Crystal & Space group & Functional & E_above_hull [meV per atom] & Density [g cm⁻³] \\
\hline
F5 Rb2 Ti1 & Immm & r2SCAN+U & 5 & 3.47 \\